At the r2SCAN+rVV10 level, tetragonal (P42/nmc) HfO2 with Gd on 6.25% of the cation sites and compensating vacancies on 1.56% of the O sites (clamped to the polar phase's (001) plane at 0% biaxial strain, in its own lowest orientation, one quasi-random Hf30Gd2O63 cell) (remark: not checked against measurements; the tetragonal cell is distorted, and is tetragonal only on average) shows a median of the three pseudocubic lattice parameters of 5.099 Å.